Simulation summary

Pb4HgRh [No. 97] | GGA-PBEsol | density of states within about 0.2 eV of the Fermi level: 0.581 states/eV per atom